Calculated properties

Task: estimate the r2SCAN+rVV10 result for the reaction Te-O + H2O → Te-OH + H-O of one molecule with one Te-O bond in TeO2 with an amorphous structure (initial state with the molecule next to one representative site: d(Te–O) = 2.13 Å, ∠Te–O–Te = 132°, attacked Te neighbors 4 O, leaving O neighbors 2 Te) (remark: a learned potential made the glass; other bonds change too).
Answer: interatomic distance from the attacked Te center to the leaving-group O 2.16 Å, distance from the molecule-derived O to the attacked Te site 2.66 Å, separation between the incoming molecule's O and the transferred H 1.02 Å and O(leaving)–H(transferred) distance 4.11 Å